crystal, case, theory, remark, result
vitreous Hf2Si2O5N2, "reaction Si-N + HBr → Si-Br + H-N of one molecule with one Si-N bond, cleavage of one 1.78 Å bond selected for a low-lying TS, attacked Si coordinated to 2 O and 2 N, departing N to 1 Si and 3 Hf at 98°, 112° and 136° relative to the cleaved bond", r2SCAN on r2SCAN+rVV10 geometries, the same calculation in r2SCAN+rVV10 missed its lab check on reaction energies; a learned potential made the glass; other bonds change too; the search is unsure in glasses with a metal, overall reaction energy from the free gas molecule and guest-free glass to the product (negative if downhill) 0.56 eV
otherwise H-covered Ge(001)-2×1, "reaction H* + Br* → HBr(g) (recombinative desorption) at the two atoms of one dimer (Ge-H and Sn-Br), 2.56 nm² cell", HSE06-D3(BJ)//r2SCAN+rVV10 with a ωB97M-V cluster correction, not checked against measurements, reaction energy with products at infinite separation 2.24 eV; pre-desorption reaction energy (to adsorbed products) 1.86 eV; desorption energy of the gaseous product 0.38 eV
*CH2CHCH2 → *CH2CHCH + *H on NiAl(100) (Al-terminated), -, RPBE//rev-vdW-DF2, not checked against measurements, ΔE_rxn (species adsorbed separately) 0.08 eV
the reaction Ti(CH3)(Cp)* → Ti(CH3)* + (Cp)* on Si/Ti-terminated Ti5Si3(0001), -, RPBE//rev-vdW-DF2, this method puts whole depositions too far uphill; the program warned about an electronic state, ΔE_rxn (species adsorbed separately) 0.15 eV
bond scission SiH3Cl* → SiH3* + Cl* on Ru/Si-terminated CsCl-structure RuSi(110) bearing 3.1 coadsorbed PF3 per nm², supercell area of 0.97 nm², RPBE//rev-vdW-DF2, not checked against measurements; it may split as it lands, ΔE_rxn (species adsorbed separately) 0.38 eV
reaction SiH3CH3* → CH3* + SiH3* on Si-terminated MnP-type RhSi(011) (axes b < a < c) precovered with 4.4 PF3 per nm², supercell area of 1.58 nm², RPBE//rev-vdW-DF2, not checked against measurements, ΔE_rxn (species adsorbed separately) 0.71 eV
CH3NH* dissociation into CH3* and NH* on Pt(111), -, rev-vdW-DF2, not checked against measurements, ΔE_rxn (species adsorbed separately) -0.23 eV
N2O* → N2* + O* on Ru(0001) with 9.8 × 10¹⁴ O atoms/cm² present beforehand, supercell area of 1.02 nm², RPBE//rev-vdW-DF2, not checked against measurements, ΔE_rxn (species adsorbed separately) -1.96 eV
the reaction Ni(tmeda)Cl2* + SiCl3* → Ni(tmeda)Cl* + SiCl4* on Ni/Si-terminated NiSi(010) (axes b < a < c), tmeda: tetramethylethylenediamine, optB88-vdW//rev-vdW-DF2, this method puts whole depositions too far uphill, ΔE_rxn (species adsorbed separately) 0.50 eV
"clean strained Si(001)-(2×1), ε_∥ = −1.5%", "reaction Sb (adatom) + Si (top layer) → Sb (top layer) + Si (adatom) (an adatom's exchange into the top layer), 2.29 nm² supercell", rev-vdW-DF2//r2SCAN+rVV10, not checked against measurements, ΔE_rxn -0.28 eV
CH2NH* → CH2N* + H* on the Al-terminated D0₂₃ ZrAl3(110) surface, -, rev-vdW-DF2, not checked against measurements, ΔE_rxn (species adsorbed separately) -0.49 eV
OCHCC(O)O(ads) → CHCC(O)O(ads) + O(ads) on the Ir(100) surface, -, r2SCAN+rVV10//rev-vdW-DF2, not checked against measurements, ΔE_rxn (species adsorbed separately) 0.35 eV
conversion of Al(CH3CH(CH2)CH3)2(CH2CHCH2)* to Al(CH3CH(CH2)CH3)2* + CH2CHCH2* on the Al-terminated (10-11) facet of Ni2Al3, -, rev-vdW-DF2, this method puts whole depositions too far uphill, ΔE_rxn (species adsorbed separately) -0.53 eV
"Ge(111), with one H on each top Ge atom", "etch step (*Ge)GeF3 + H2O(g) → *GeH + GeF3(OH)(g) (H2O breaking the last Ge-Ge back bond; once the site has reacted with 2 HF), 1.25 nm² cell", rev-vdW-DF2//r2SCAN+rVV10, not checked against measurements; may include the relief of strain in an etched pit, ΔE_rxn with reactants and products at infinite separation 0.47 eV; ΔE_rxn from isolated reactants to adsorbed products (before desorption) 0.11 eV; desorption energy of the gas-phase product 0.36 eV
clean Si(001)-2×1, "reaction Si(SiH3)4(g) → Si(SiH3)3* + SiH3* (dissociative adsorption; the two halves go to facing atoms of two dimer rows) at whichever two nearby dimer atoms give the lowest path (bare Si and bare Si), 2.36 nm² cell", rev-vdW-DF2//r2SCAN+rVV10, not checked against measurements; other bonds change too, energy change on going from the separated reactants to the product -3.82 eV
*Mo(OH)Cl4 → *MoOCl4 + *H on Mo5Si3(110) (Si-terminated), -, r2SCAN+rVV10//rev-vdW-DF2, this method puts whole depositions too far uphill, ΔE_rxn (species adsorbed separately) -0.09 eV
amorphous Ga2O3, "reaction Ga-O + HBr → Ga-Br + H-O of one molecule with one Ga-O bond, at one 1.84 Å bond picked as typical, with the attacked Ga bonded to 4 O, and the leaving O to 3 Ga at angles of 114° and 114° to the bond", PBE0-D3(BJ) on r2SCAN+rVV10 geometries, the same calculation in r2SCAN+rVV10 missed its lab check on reaction energies; a learned potential made the glass; other bonds change too; the search is unsure in glasses with a metal; the molecule falls apart with no barrier; the attacked bond doesn't fully break; includes a lasting rearrangement of the glass, overall reaction energy from the free gas molecule and guest-free glass to the product (negative if downhill) 1.24 eV
the reaction MoBr4* → MoBr3* + Br* on Si-terminated hexagonal MoSi2(10-11), -, optB88-vdW//rev-vdW-DF2, this method puts whole depositions too far uphill; the surface itself rearranges, ΔE_rxn (species adsorbed separately) -0.63 eV
vitreous La2Si2O7, "reaction Si-O + H2 → Si-H + H-O of one molecule with one Si-O bond, local geometry of one site picked for a low-energy final state: 1.64 Å bond from the attacked Si (4 O ligands) to the leaving O (bound to 1 Si and 2 La, angles to the bond 96° and 108°)", r2SCAN+rVV10, this method missed its lab check on reaction energies; a learned potential made the glass; other bonds change too; the search is unsure in glasses with a metal, overall reaction energy from the free gas molecule and guest-free glass to the product (negative if downhill) 0.36 eV
vitreous Ta2O5, "reaction Ta-O + CH3OH → Ta-OCH3 + H-O of one molecule with one Ta-O bond, at one 1.97 Å bond selected for low transition-state and product energies, attacked Ta coordinated by 6 O, leaving O by 2 Ta, Ta–O–Ta angle 171°", r2SCAN on r2SCAN+rVV10 geometries, the same calculation in r2SCAN+rVV10 missed its lab check on reaction energies; a learned potential made the glass; other bonds change too; the search is unsure in glasses with a metal; the attacked bond doesn't fully break, overall reaction energy from the free gas molecule and guest-free glass to the product (negative if downhill) -0.26 eV
reaction Ru(tmm)(CO)3* → Ru(CH2C(CH)CH2)(CO)3* + H* on Al/Ru-terminated RuAl(110), tmm: trimethylenemethane, optB88-vdW//rev-vdW-DF2, this method puts whole depositions too far uphill; a pose with a barely broken bond is lower; a ligand is bound by another atom than usual, ΔE_rxn (species adsorbed separately) -1.26 eV
formation of ScBr2* and Br* from adsorbed ScBr3 on (010)-oriented ScSi with Sc/Si surface termination (Miller indices for c < a < b), -, r2SCAN+rVV10//rev-vdW-DF2, this method puts whole depositions too far uphill, ΔE_rxn (species adsorbed separately) 0.43 eV
the reaction HF* → F* + H* on Al/Cu-terminated θ-CuAl2(101), -, r2SCAN+rVV10//rev-vdW-DF2, not checked against measurements, ΔE_rxn (species adsorbed separately) -1.84 eV
adsorbate-free wurtzite-type ZnO(10-10), "etch step (*F)(*O)3ZnF → the surface without it + ZnF2(g) (ZnF2 leaving; once the site has reacted with 2 HF), cell area 1.34 nm²", HSE06-D3(BJ)//r2SCAN+rVV10, not checked against measurements, reaction energy ΔE with the products at infinite separation 3.56 eV; desorption energy of the gas-phase product 1.72 eV